C54 TiSi2(001) with one adsorbed S atom per cell (157 Å² surface cell, with a the shortest axis and c the longest) was studied in LAK + Boltzmann transport (remark: the same calculation in r2SCAN missed its lab check on pure metals; the bare face reconstructs in this cell), where its 1 - p (0 for a specular surface) equals 0.550, its (ρ<sub>film</sub> − ρ<sub>0</sub>)·t/2 for a thick film with two identical surfaces, averaged over current directions equals 9.00 μΩ cm nm, its Δρ·d per surface, thick-film limit, I ∥ [100] equals 9.43 μΩ cm nm, its Δρ·d per surface, thick-film limit, I ∥ [010] equals 8.56 μΩ cm nm, its diffuse scattering cross-section per defect, σ<sub>diff</sub> equals 44.3 Å² and its Δ(ρt)/n<sub>d</sub> with n<sub>d</sub> in nm⁻² (clean surface as reference) equals 7.25 μΩ cm nm.
gaseous OsOF4 (name: tetrafluorooxoosmium) was studied in ωB97M-V//ωB97X-D3(BJ), where its lowest-energy spin multiplicity equals 1.
Within r²SCAN molecular dynamics, one impact of a neutral 5 eV O atom on adsorbate-free monoclinic HfO<sub>2</sub>(-111) (incident along the normal, on a line that passes 0.80 Å from O 1.2 Å below the top and 1.59 Å from Hf 1.2 Å below the top, slab at 0 K) (remark: the total energy wasn't well conserved; one trajectory, not a mean) is found to have an E<sub>kin</sub> of the remaining atoms at the final time step (252 fs) of 3.17 eV, a rise in the system's potential energy when the run ends at 252 fs of 1.09 eV and an energy extracted by the damping forces emulating the rest of the solid over the whole 252 fs run of 1.10 eV.
the gas-phase dissociative electron attachment e⁻ + InHEt → InH + C2H5⁻ was studied in CCSD(T)//ωB97X-D3(BJ) (remark: not checked against measurements), where its thermochemical threshold at 0 K equals 1.10 eV.
Within rev-vdW-DF2, an ordered monolayer of the carboxylic acid C12H24O2 (R-COOH → RCOO* + H*, R = undecyl, H* on a surface anion) on bare α-Al<sub>2</sub>O<sub>3</sub>(0001) slab (5.11 × 10¹⁴ molecules/cm², 1 per cell) (remark: this kind of calculation missed its lab check; such tilts were far too large) is found to have a chain tilt with respect to the substrate normal of 31 degrees.
Within PBEsol ΔSCF on r²SCAN geometries, a complex of N substituting for O and Al substituting for Zn in ZnO (charge 0, atom: O with 1 Al at 1.81 Å and 3 Zn at 2.01 to 2.05 Å, 1.8 Å from the defect) (remark: such values missed their lab check) is found to have an O 1s core-level binding energy shift from the defect-free crystal of 0.46 eV.
the gas-phase dipolar dissociation e⁻ + W(CO)<sub>3</sub>(N<sub>2</sub>) → W(CO)<sub>2</sub>(N<sub>2</sub>)⁻ + CO⁺ + e⁻ was studied in B2GP-PLYP-D3(BJ)//ωB97X-D3(BJ) (remark: not checked against measurements), where its thermochemical threshold at 0 K equals 14.78 eV.
The reaction Si-N + H2O → Si-OH + H-N of one molecule with one Si-N bond in Si<sub>4</sub>O<sub>5</sub>N<sub>2</sub> in the amorphous state (at one 1.73 Å bond picked as typical, with the attacked Si bonded to 2 O and 2 N, and the leaving N to 3 Si at angles of 107° and 129° to the bond, with the molecule beside it, before it reacts) was studied in r²SCAN+rVV10 (remark: a learned potential made the glass; other bonds change too), where its interatomic distance from the attacked Si center to the leaving-group N equals 1.73 Å, its interatomic distance from the attacked Si center to the O of the reacting molecule equals 3.71 Å, its distance between the O of the molecule and the transferred H equals 0.98 Å and its interatomic distance between the departing N and the migrating H equals 4.37 Å.
Within B3LYP-D4/C-PCM with no outer waters, [YF<sub>2</sub>(H<sub>2</sub>O)<sub>6</sub>]⁺ in aqueous solution (singlet complex with a dodecahedral structure) is found to have a largest harmonic wavenumber of 3845 cm^-1.
Within LAK on r²SCAN geometries, an O atom (bonded to 3 In and 1 Zn; 3.26 Å from the defect) at an O vacancy (charge +2; the missing O was bonded to 1 In, 1 Ga and 2 Zn; nearest metals Zn at 2.0 Å, Zn at 2.3 Å, In at 2.6 Å, Ga at 2.9 Å and Ga at 3.2 Å) in In-Ga-Zn oxide (amorphous, 5:1:3 metal atomic ratio) (remark: such values missed their lab check; a learned potential made the glass; includes a lasting rearrangement of the glass) is found to have a ¹⁷O QCC (C_Q) of 2.25 MHz.
Ge (Fd-3m) (stretched along [100] with all other stress components relaxed to a constant 4 GPa hydrostatic pressure, stress and strain in excess of their hydrostatic values) was studied in r2SCAN, where its d(Ge–Ge) (most elongated Ge–Ge bond, tensile strain ε = 27.5%) equals 2.570 Å.
the gas-phase oxidative addition Rh(C2H4)2(acac) + H2O → RhH(C2H4)2(acac)(OH) (acac: acetylacetonate) was studied in ωB97X-D3(BJ), where its entropy change of the reaction at 298 K and 1 bar equals -126.6 J/(mol K) and its ZPE contribution to the enthalpy of reaction equals 2.1 kJ mol⁻¹.
The reaction F* + H* → HF(g) (recombinative desorption) at the two atoms of one dimer (Si-F and Si-H) on (2×1)-reconstructed Si(001) slab with the remaining surface sites capped by H atoms (cell area 2.36 nm²) was studied in RPBE//r²SCAN+rVV10 (remark: not checked against measurements), where its energy of the separated products relative to the initial state equals 2.72 eV, its reaction energy (to the adsorbed products, before desorption) equals 2.59 eV and its desorption energy E<sub>des</sub> of the gaseous product equals 0.12 eV.
Within r2SCAN, an O atom (neighbours Zn at 2.16 Å (which has 5 O), In at 2.18 Å (5 O), In at 2.20 Å (5 O), In at 2.26 Å (5 O); 2.82 Å from the defect) at an O vacancy (charge +1; the missing O was bonded to 4 In; nearest metals In at 2.2 Å, In at 2.3 Å, In at 2.4 Å, In at 2.5 Å and In at 3.2 Å) in In-Ga-Zn oxide (amorphous, 4:2:3 metal atomic ratio) (remark: not checked against measurements; a learned potential made the glass; it may ionize in a larger cell; this form is never the stable one in HSE06) is found to have a ¹⁷O isotropic hyperfine coupling constant of -77.0 MHz, a ¹⁷O hyperfine coupling A<sub>xx</sub> (smallest-magnitude principal value) of -71.0 MHz, an intermediate-magnitude principal value of the ¹⁷O hyperfine tensor of -71.0 MHz and a principal value of A(¹⁷O) with the largest magnitude of -90.0 MHz.
A surface N atom (bonded to 2 H and Si, and to Zn of the adsorbate; level with the adsorbate-free surface's top heavy atom) beside intact adsorbed ZnMe2 on β-Si<sub>3</sub>N<sub>4</sub>(0001) slab terminated by 6.0 NH<sub>2</sub> and 6.0 NH per square nanometer of surface (areal coverage of 0.67 per square nanometer) was studied in PBEsol ΔSCF on r²SCAN+rVV10 geometries (remark: its lab check passed, but had no case like this), where its N 1s binding energy (referenced to the vacuum level of the adsorbate-free surface, calibrated to one measured line) equals 402.45 eV and its XPS chemical shift of N 1s from the substrate component equals 1.89 eV.
an isolated neutral Te–Xe atom pair (unrestricted formalism, lowest electronic state obtained) was studied in scalar-relativistic r²SCAN, where its N<sub>α</sub> − N<sub>β</sub> at R = 1.1 Å equals 0.00, its N<sub>α</sub> − N<sub>β</sub> at R = 1.2 Å equals 0.00, its N<sub>α</sub> − N<sub>β</sub> at R = 1.3 Å equals 0.00, its N<sub>α</sub> − N<sub>β</sub> at R = 1.4 Å equals 0.00, its N<sub>α</sub> − N<sub>β</sub> at R = 1.5 Å equals 0.00 and its N<sub>α</sub> − N<sub>β</sub> at R = 1.6 Å equals 0.00.
An In atom (neighbours O at 2.11, 2.14, 2.15 and 2.30 Å; nearest metal Ga at 2.97 Å; 1.7 Å from the defect) with the most spin in its sphere at an O vacancy (charge +1; the missing O was bonded to 2 In and 1 Ga; nearest metals In at 1.7 Å, In at 2.1 Å, Ga at 2.1 Å, Ga at 3.2 Å and Zn at 3.4 Å) in In-Ga-Zn oxide (amorphous, 2:1:2 metal atomic ratio) was studied in HSE06 on r²SCAN geometries (remark: not checked against measurements; a learned potential made the glass; it may ionize in a larger cell; this method's Ga and In couplings were 30 to 70% too small in two measured radicals; the isotropic part lacks core polarization; this form is never the stable one in HSE06), where its A<sub>iso</sub>(¹¹⁵In) equals 2674 MHz, its smallest-magnitude principal value of the ¹¹⁵In hyperfine tensor equals 2601 MHz, its principal value of A(¹¹⁵In) with the second-largest magnitude equals 2608 MHz and its ¹¹⁵In A-tensor principal value (largest by absolute value) equals 2814 MHz.
Within PBEsol on rescaled r²SCAN geometries, an isolated [100] wire in vacuum, 2.11 nm in diameter, of Al (Fm-3m) (88 atoms per unit cell) is found to have a g(E<sub>F</sub>), electronic density of states per atom at the Fermi level of 0.380 states/(eV atom).
Within PBEsol on rescaled r²SCAN geometries, a suspended (110)-oriented film, 0.7 nm in thickness, of Ta (Im-3m) (3 monolayers) (remark: this method missed its lab check on elements' work functions) is found to have a WF of 4.87 eV.
rutile TiO<sub>2</sub> with 2 Ti replaced by Al and 2 O by Cl in a supercell of 8 formula units (space group Cm, lowest-energy configuration sampled, fully relaxed at zero pressure, a ≤ b in the parent rutile frame) was studied in r²SCAN+rVV10 (remark: not checked against measurements; undoped rutile TiO2 comes out much too soft; includes local shifts around the defects), where its average polar displacement of Ti along a equals 0.073 Å, its b component of the average Ti polar displacement equals 0.073 Å and its mean Ti polar displacement ⟨u<sub>c</sub>⟩ equals 0.049 Å.
vacancy-compensated Y-doped Pca2₁ HfO<sub>2</sub> (Y on 6.25% of cation sites, vacancies on 1.56% of O sites) with the dopants filling adjacent cation planes normal to b in turn (Hf<sub>30</sub>Y<sub>2</sub>O<sub>63</sub> simulation cell under stress-free conditions, homogeneous 180° switching through the Pbcm structure with oxygen crossing the metal-atom planes) was studied in r²SCAN+rVV10 (remark: not checked against measurements), where its ΔE<sub>sw</sub> (switching barrier) equals 166.3 meV per formula unit, its energy of the switched state referenced to the as-built state, dopants staying on the same sites equals -0.1 meV per formula unit and its half the switched polarization along c equals 67.0 μC cm⁻².
Within rev-vdW-DF2//r²SCAN+rVV10, a rearranged form of hydroxylated hexagonal La2O3(0001), with OH, after adsorbing 1.7 HF per nm² (1.20 nm² cell) (remark: a rebuilt layer, which a real surface needn't reach) is found to have a shift of the vacuum level from the unmodified surface, relative to the potential deep in the slab of 0.28 eV.
Within PBEsol + Boltzmann transport with a constant mean free path, dhcp La (P6<sub>3</sub>/mmc) (cell and coordinates from the r²SCAN meta-GGA) (remark: the same calculation in r2SCAN missed its lab check; the structure isn't fully relaxed; the lattice has imaginary phonons at 295 K in one or more functionals) is found to have a weak-field ordinary Hall coefficient at 295 K with the magnetic field along the a axis of -3.77 ×10⁻¹⁰ m³/C, a 295 K low-field ordinary Hall coefficient (B along c, electrons negative, holes positive) of -4.47 ×10⁻¹⁰ m³/C and a directional mean of the ordinary Hall coefficient for ω<sub>cτ</sub> ≪ 1 at 295 K (R<sub>H</sub> < 0 for electrons) of -4.01 ×10⁻¹⁰ m³/C.
ZrReSi (P-62m) (cell and coordinates from the r²SCAN meta-GGA) was studied in PBEsol + Boltzmann transport with a constant relaxation time (remark: the same calculation in r2SCAN missed its lab check on Hall coefficients for a constant mean free path; so anisotropic that a polycrystal's value can lie far from the mean), where its weak-field ordinary Hall coefficient at 295 K with the magnetic field along the a axis equals 5.17 ×10⁻¹⁰ m³/C, its 295 K low-field ordinary Hall coefficient (B along c, electrons negative, holes positive) equals 24.6 ×10⁻¹⁰ m³/C and its directional mean of the ordinary Hall coefficient for ω<sub>cτ</sub> ≪ 1 at 295 K (R<sub>H</sub> < 0 for electrons) equals 11.7 ×10⁻¹⁰ m³/C.
initially bare ZrO<sub>2</sub>(-111) (monoclinic phase) + 5.3 HCl/nm² adsorbed (1.33 nm² supercell) was studied in RPBE//r²SCAN+rVV10 (remark: a rebuilt layer, which a real surface needn't reach), where its shift of the vacuum level from the unmodified surface, relative to the potential deep in the slab equals 1.17 eV.
Within PBEsol, Si-doped polar orthorhombic Hf<sub>0.5</sub>Zr<sub>0.5</sub>O<sub>2</sub> (Pca2₁) with Si on 3.12% of cation sites (zero stress, single Zr<sub>16</sub>Hf<sub>15</sub>SiO<sub>64</sub> SQS, homogeneous polarization switching via the tetragonal phase) (remark: not checked against measurements) is found to have a ΔE<sub>sw</sub> (switching barrier) of 28.9 meV per formula unit, an energy of the switched state referenced to the as-built state, dopants staying on the same sites of -1.0 meV per formula unit and a half the switched polarization along c of 50.7 μC cm⁻².
Within HSE06 at r²SCAN's lattice, a complex of O substituting for N and Be substituting for Ga in GaN (charge 0, C3v symmetry, local vibrational mode: the 3rd highest of 4, 2-fold degenerate, in a phonon gap) (remark: its lab check passed, but had no case like this) is found to have a harmonic frequency ω of 464 cm^-1.
Within r²SCAN+rVV10, single Ag atom on freestanding monolayer 1H-MoSe<sub>2</sub> with one Mo and three adjacent Se atoms removed from the upper face (remark: this method missed its lab check) is found to have a binding energy at the most stable site, relative to the free atom (positive = bound) of 2.77 eV, an energy at the penetration transition state, referenced to the free atom of -2.50 eV, an energy relative to bulk Ag at its deepest site of 0.40 eV, an energy of the penetration transition state referenced to bulk Ag of 0.67 eV, a ΔE at the most stable site, relative to an adatom on the defect-free sheet of -1.92 eV and an energy at the through-sheet saddle point with respect to an adatom on the defect-free sheet of -1.65 eV.
Within RPBE//rev-vdW-DF2, the surface step OSiO(ads) → SiO(ads) + O(ads) on CsCl-structured RuSi(110) with mixed Ru/Si termination (remark: not checked against measurements; the surface itself rearranges; a pose that displaces a surface atom is lower) is found to have a reaction energy at infinite separation of the adsorbed species of 0.86 eV.
Within r2SCAN, Li on Au's site in Au (Fm-3m) (remark: the same calculation in PBEsol missed its lab check) is found to have an elastic dipole P, with P<sub>ij</sub> = P δ<sub>ij</sub> (positive for expansion of the host) of -3.7 eV.
hexagonal TaSi<sub>2</sub> was studied in PBEsol (remark: not checked against measurements), where its e-ph coupling constant equals 0.387, its λ<sub>tr</sub> along the a axis equals 0.385, its transport electron-phonon coupling constant λ<sub>tr</sub> along c equals 0.344 and its Allen-Dynes logarithmic average phonon frequency equals 23.1 meV.
Al–H bond cleavage in AlH(N(CH<sub>3</sub>)<sub>2</sub>)* to form Al(N(CH<sub>3</sub>)<sub>2</sub>)* and H* on Mo(110) was studied in harmonic transition-state theory on r²SCAN+rVV10//rev-vdW-DF2 (remark: the same calculation in rev-vdW-DF2 missed its lab check on barriers), where its log10 k<sub>b</sub> (s⁻¹ per site, unit coverages) at 300 °C equals 10.4.